Computed values

1. polar orthorhombic Pca2₁ Hf0.5Zr0.5O2 with an O vacancy at the 180° domain wall on (100), tetragonal pattern: kept, polar layers: in register, cation order: alternating planes along c, defect charge: +2, position in nonpolar parent cell: (0.25, 0.25, 0.25), O site coordination: 4, wall area per defect: 51 Å²: r²SCAN+rVV10 (remark: not checked against measurements; the periodic cell distorts the wall's potential step; the wall slides freely from some places; the fixed cell favours places midway through a step; uncorrected for its images' field, which can attract the wall) E_b to the domain wall (positive if attractive) 0.549 eV
2. amorphous InGaZnO4 quenched at 3 K/ps, O atom (bonded to 1 In, 1 Ga and 1 Zn; 2.88 Å from the defect) at an O vacancy holding one H (charge -1; as H on metal; the missing O was bonded to 1 In, 1 Ga and 1 Zn; nearest metals In at 1.7 Å, Ga at 1.8 Å, Zn at 2.1 Å, Zn at 2.8 Å and Ga at 3.1 Å): LAK on r²SCAN geometries (remark: such values missed their lab check; a learned potential made the glass; metals trap two of the electrons, and in HSE06 such forms are almost never as stable as charge +1) C_Q(¹⁷O) 3.14 MHz
3. amorphous SiO2 with 4.1 OH per nm², reaction O-H* + AlEt3 → O-AlEt2* + C2H6 (AlEt3 = triethylaluminium) at a full inhibitor layer of (dimethylamino)trimethylsilane (bound by SiMe3(NMe2) + H* → SiC3H9* + C2H7N; 2.8 per nm²), less one molecule per cell,, 1.45 nm² cell, gas at 10 Pa: transition-state theory on HSE06-D3(BJ)//r²SCAN+rVV10 (remark: not checked against measurements; one patch of a glass that a learned potential made; the slab has a lower form; with estimated vibrations) Arrhenius activation energy of the surface reaction starting from the adsorbed state at 250 °C 0.68 eV, base-10 logarithm of the unimolecular rate constant from the adsorbed state in s⁻¹ at 250 °C 6.5, decadic logarithm of the reverse reaction rate constant, k in s⁻¹, at 250 °C -11.3, E_a for desorption of the gaseous product (Arrhenius, 250 °C) 0.23 eV, decadic logarithm of the rate constant for release of the gaseous product from the surface in s⁻¹ at 250 °C 12.4, log10 γ (γ = reaction probability per collision) at 250 °C -3.2
4. amorphous WO3, OH coverage 4.1 nm⁻² (native WOx model), reaction AcOH → OAc* + H* (by O-H scission; AcOH = acetic acid), 10 Pa gas pressure, 1.46 nm² cell: transition-state theory on r²SCAN+rVV10 (remark: this method missed its lab check on sticking probabilities; a higher saddle may lie on the way; an unconfirmed saddle; one patch of a glass that a learned potential made; the product can fall back, so it assumes a further step that takes 1 s; with estimated vibrations) log10 of the net rate per site in s⁻¹ at 150 °C, for this reaction in the absence of competing ones -3.0, log10 of the net rate per site in s⁻¹ at 250 °C, for this reaction in the absence of competing ones -4.8, log10 of the net rate per site in s⁻¹ at 350 °C, for this reaction in the absence of competing ones -6.0, log10 of the net rate per site in s⁻¹ at 450 °C, for this reaction in the absence of competing ones -6.9
5. Ta-terminated rock-salt TaN(111)/fcc Al(111) interface, from bottom to top, interface supercell of 13:16 surface cells, strain no more than 0.4%, close-packed rows 14° off those of the crystal before: PBEsol (remark: the same calculation in r2SCAN missed its lab check; an idealized interface) work of adhesion W_ad of the TaN (lower)/Al (upper) interface 3.61 J/m^2
6. isolated neutral Fe–Se diatomic system, lowest-energy electronic solution found: scalar-relativistic r²SCAN ε_HOMO(R = 2 Å) -4.99 eV
7. Ru (P63/mmc), free-standing 0.64 nm thick (0001) film, 3 atomic layers, with 7.9 H atoms/nm² adsorbed in an ordered layer on the top face: r2SCAN separation of atomic planes 1 and 2 from the top after relaxation 2.083 Å, separation of atomic planes 2 and 3 from the top after relaxation 2.054 Å
8. organosilicate glass (SiCOH) with two methyl groups to three Si (modelled as Si27C18O45H54), reaction Si-O + NH3 → Si-NH2 + H-O of one molecule with one Si-O bond, at one 1.61 Å bond picked as typical, with the attacked Si bonded to 4 O, and the leaving O to 2 Si at an angle of 139° to the bond: transition-state theory on r²SCAN+rVV10 (remark: not checked against measurements; the glass is a bond-switching model; no tunnelling or back reaction) base-10 logarithm of the ZPE-inclusive rate prefactor in s⁻¹ at 25 °C 12.7, log10(k/s⁻¹) at 400 °C, with the molecule already next to the bond -2.6, log10(r/s⁻¹) for the per-bond rate r at 400 °C and an equilibrium gas pressure of 1 bar -7.8, base-10 logarithm of the ZPE-inclusive rate prefactor in s⁻¹ at 400 °C 11.8, log10(k/s⁻¹) at 900 °C, with the molecule already next to the bond 3.3, log10(r/s⁻¹) for the per-bond rate r at 900 °C and an equilibrium gas pressure of 1 bar -2.2
9. wet chemical oxidation of the Si-Si bond of Si(OH)3-SiH3 (Si cluster model) with aqueous Br2, microsolvated by 3 additional waters, 1 mol/L etchant, concerted oxidation: r²SCAN-D4/SMD//B3LYP-D4 (remark: this method missed its lab check) Gibbs energy of the transition state relative to the separated reactants (2 Si-Br bonds form, Si-Si breaks and Br-Br breaks, 25 °C) 38.3 kJ/mol, ΔG of the product complex vs. separated reactants (25 °C) -345.2 kJ mol⁻¹
10. Si(OH)3–NHCH3 + H2O (aqueous Si–N cleavage assisted by H3PO4, SiCN cluster model), plus 3 explicit H2O, etchant conc. 1 M, proceeding associatively: LC-ωPBE-D3(BJ)/SMD//B3LYP-D4 (remark: this method missed its lab check; ωB97M-V's Si-N barriers are far below those from measured etch rates) Gibbs free energy barrier at 25 °C (largest rise from the reactants or any preceding minimum, including off-path minima) 44.9 kJ mol⁻¹, log10(k_Eyring/s⁻¹) per bond at 25 °C with 1 mol/L etchant 4.9
11. beta-Si3N4, carbon-oxygen pair (C_N–O_i), +2 charge state, spin-1/2, at the N site with 3 Si neighbors at an average distance of 1.73 Å, near-C1 symmetry: DD-PBE0 on HSE06 geometries spin population summed over all C atoms 0.70 electrons, spin population summed over all N atoms 0.17 electrons, spin population summed over all O atoms 0.05 electrons, spin population summed over all Si atoms 0.08 electrons
12. 4H-SiC, tellurium dopant on a carbon site (Te_C), polytype 4H, quasicubic carbon site, 1×10^20 charge-neutral defects per cm³, mean over all directions: HSE06 (partly with r²SCAN force constants) + T-matrix and Boltzmann transport (remark: the same calculation in r2SCAN missed its lab check; from a small supercell, whose images affect the defect strongly) lattice thermal conductivity reduction at room temperature 70 %, increase in thermal resistivity at room temperature 5.0 m K/kW
13. α-PbO2-type TiO2 supercell of 8 formula units with 2 Ti replaced by Sc and another 1 by Mo, most stable configuration found, fully relaxed cell, P1 symmetry: HSE06 on r²SCAN+rVV10 geometries (remark: not checked against measurements; the α-PbO2-type cell's phonons weren't tested) calculated energy gap 3.58 eV
14. monoclinic HfO2(010) between TiN(001) electrodes with 7.5 more O per nm², N atom (bonded to 5 Ti at 2.08 to 2.13 Å; 2.4 Å into the electrode from the electrode's outer plane) in a stack: PBEsol ΔSCF on r²SCAN geometries (remark: atoms' shifts narrowly missed their lab check; one small model of the interface) Fermi-level-referenced N 1s binding energy (calibrated with one measured line) 396.84 eV, XPS binding-energy shift of N 1s referenced to the average line in the electrode's interior -0.45 eV, initial-state N 1s binding-energy shift with respect to the average line position in the electrode interior -0.40 eV, total minus initial-state N 1s core-level shift, both referenced to the mean line inside the electrode -0.05 eV
15. the reaction cyclo[C(CH2CH3)CH2CH2CH2CH]* → cyclo[C(CH2CH3)CH2CH2CHCH]* + H* on Al/Ir-terminated IrAl(110): harmonic transition-state theory on RPBE//rev-vdW-DF2 (remark: the reactant is unbound in this method, so this means little) lg(k_fwd/s⁻¹) at 200 °C 6.0, lg(k_fwd/s⁻¹) at 300 °C 7.3, lg(k_fwd/s⁻¹) at 400 °C 8.2
16. thermal ALD of TiAl on Al-terminated γ-TiAl(110) from TiF4, then AlH3(N(CH3)3), doses: 10 Pa for 2 s then 100 Pa for 10 s, with 5 s purges: a mean-field microkinetic model on r²SCAN+rVV10//rev-vdW-DF2 (worse than guessing on published processes) (remark: this model missed its lab check; some by-products' volatility is assumed; the slab's lower magnetic state isn't used; the cycles deposit an excess of the co-reactant's metal; the co-reactant alone keeps depositing its own metal) net GPC (Al, 200 °C) 2.9 atoms/nm², net GPC (Ti, 200 °C) 0.00 atoms/nm²
17. gas-phase addition reaction of MoO2Cl2 with N2H4 giving MoO(NH2NH)(OH)Cl2: transition-state theory with Eckart tunneling on ωB97M-V//ωB97X-D3(BJ) (remark: not checked against measurements; may be far slower at low pressure) log10 k at 100 °C (high-pressure limit, k in cm³ molecule⁻¹ s⁻¹) -23.8, log10 k at 200 °C (high-pressure limit, k in cm³ molecule⁻¹ s⁻¹) -22.1, log10 k at 300 °C (high-pressure limit, k in cm³ molecule⁻¹ s⁻¹) -20.8, log10 k at 400 °C (high-pressure limit, k in cm³ molecule⁻¹ s⁻¹) -19.9
18. perovskite phase of SrTiO3, (001) film at +2% biaxial strain, space group Ima2: HSE06 on r²SCAN+rVV10 geometries (remark: not checked against measurements) calculated energy gap 3.78 eV
19. Au1 Ca3 (Pnma), r2SCAN-optimized geometry with lattice parameters c < a < b: LAK + Boltzmann transport with a constant mean free path (remark: the same calculation in r2SCAN missed its lab check) effective carrier density derived from the magnitude of the averaged Hall coefficient at 295 K 4.33 ×10²² cm⁻³, Hall mobility at 295 K normalized to a 1 nm mean free path 0.671 cm2/V·s
20. 4-layer stack of BN in Ab Ca Ac Cb stacking, sites labeled bottom to top, uppercase for anions and lowercase for cations: LDA (remark: not checked against measurements) interlayer gap d between layers 1 and 2 from the bottom, measured between facing atomic planes 3.224 Å, interlayer gap d between layers 2 and 3 from the bottom, measured between facing atomic planes 3.248 Å, interlayer gap d between layers 3 and 4 from the bottom, measured between facing atomic planes 3.224 Å
21. monoclinic HfO2 (P21/c), interstitial O next to interstitial O, charge -2: r2SCAN O Bader charge (mean of 2 atoms, 3.0 Å from defect centre) -1.33 e, Bader charge on a single O atom at 3.1 Å from the defect centre -1.28 e, Bader charge on a single O atom at 3.3 Å from the defect centre -1.36 e, Bader charge on a single O atom at 3.5 Å from the defect centre -1.36 e
22. zinc-blende InP (F-43m), Ir on In's site, net spin 0 μB at charge +2 and 1 μB at charge +1: HSE06 (2+/+) thermodynamic transition level above the valence band edge 0.31 eV, (2+/+) thermodynamic transition level below the conduction band edge 1.04 eV
23. cleavage of hydrogen from surface-bound (CH3)3CNH2, with (CH3)3CNH and H both staying adsorbed, on tetragonal WSi2(112) terminated by silicon: rev-vdW-DF2 N–H distance in the transition state, breaking bond 1.53 Å, TS imaginary mode frequency with a frozen slab (absolute value) 1093 cm-1, q_ads(TS), net Bader charge -0.64 e, ΔE_ZPE‡ for the forward reaction -0.22 eV
24. bare Mo(110) versus amorphous SiO2 with 4.1 OH per nm², initial uptake of tricarbonyl(trimethylenemethane)ruthenium after the inhibitor butanal (100 Pa; a full layer wherever it stays), precursor at 10 Pa: transition-state theory on r²SCAN+rVV10 (no better than guessing on published processes) (remark: this method missed its lab check on sticking probabilities; first steps on ideal surfaces, not a film's selectivity; one patch of a glass that a learned potential made; the reference surface relaxed to a lower form; the slab has a lower form; this approach missed its lab check on selectivity; uptake on Mo(110) may be too high) decadic logarithm of the uptake rate ratio r(Mo(110))/r(SiO2) at 150 °C -31.0
25. clean (2 × 1) Si(001) surface, band of the scissor of AsH2 bonded to Si (one mode per cell) at the reacting site after the step AsH3(g) → AsH2* + H* (at neighbouring atoms of two dimers in one row (bare Si and bare Ge)), 2.4 nm² supercell: r²SCAN+rVV10 (remark: not checked against measurements; this method's intensities are noisy on Si and Ge, and weak ones by twofold or more; the product may have lower forms) out-of-plane IR intensity per cell 0.6 km/mol
26. isolated neutral Ca–W diatomic system, lowest electronic state found, unrestricted calculation: scalar-relativistic r²SCAN expectation value of the total spin-squared operator S² at r = 0.3 Å 0.00, expectation value of the total spin-squared operator S² at r = 0.35 Å 0.00, expectation value of the total spin-squared operator S² at r = 0.4 Å 0.00, expectation value of the total spin-squared operator S² at r = 0.45 Å 0.00, expectation value of the total spin-squared operator S² at r = 0.5 Å 0.00, expectation value of the total spin-squared operator S² at r = 0.6 Å 0.00
27. a-In–Ga–Zn–O with cation ratio In:Ga:Zn = 3:1:1, O atom (bonded to 2 Ga and 1 Zn at 1.84 to 2.03 Å), pristine structure from quench run 1: LAK on r²SCAN geometries (remark: such values missed their lab check; a learned potential made the glass; the sign means little, as η is near 1) C_Q(¹⁷O) 3.40 MHz
28. hydrogenated amorphous silicon (a-Si:H) containing 10% hydrogen (H12Si108 supercell), reaction Si-H + HF → Si-F + H2 of one molecule with one Si-H bond, at one 1.49 Å bond picked for a low transition state, with the attacked Si bonded to H at 1.49, H at 1.49, Si at 2.30 and Si at 2.30 Å, and the leaving H to Si at 1.49 Å, the 2nd of 2 such: rev-vdW-DF2 on r²SCAN+rVV10 geometries (remark: the same calculation in r2SCAN+rVV10 missed its lab check on reaction energies; a learned potential made the glass; some cells of the glass have a lower form) net reaction energy (zero at infinitely separated molecule and glass, byproduct evolved as free gas, exothermic negative) -0.94 eV
29. the aqueous reaction HF + H8O7Si5 (SMILES O[Si]12O[SiH2]O[SiH](O[SiH2]O1)O[SiH2]O2) → H9FO7Si5 (SMILES O[SiH2]O[SiH]1O[SiH2]O[Si](O)(F)O[SiH2]O1), undissociated molecules at 1 mol/L in pure water, no explicit solvent: r²SCAN-D4/SMD//B3LYP-D4 (remark: checked against only a few measurements; the continuum hydrates HF too weakly) ΔG_rxn at 25 °C -19.0 kJ mol⁻¹
30. polar orthorhombic HfO2 (space group 29) with cation-site Sc at 6.25% and compensating O vacancies on 1.56% of the O sublattice, (001) film, +1% biaxial strain, Hf30Sc2O63 SQS cell, single domain, axis 1 = long axis, axis 3 ∥ P (fluorite reference): LDA (remark: not checked against measurements) stress-form piezoelectric constant (e33) -1.59 C/m², stress-form piezoelectric constant (e31) -1.47 C/m², stress-form piezoelectric constant (e32) -1.32 C/m², stress-form piezoelectric constant (e15) -0.25 C/m², stress-form piezoelectric constant (e24) 0.61 C/m²
31. one Zr atom on a free-standing pristine MoS2 monolayer with the trigonal prismatic 1H structure: rev-vdW-DF2 on r²SCAN+rVV10 geometries (remark: not checked against measurements; a trap on the path costs more to leave) through-sheet diffusion barrier from where the atom lands 2.68 eV
32. cyclo[CCCHCHCH] adsorbed on Co/Si-terminated CoSi(100): optB88-vdW//rev-vdW-DF2 (remark: the same calculation in rev-vdW-DF2 missed its lab check) E_f (vs. CH4(g), H2(g)) 6.26 eV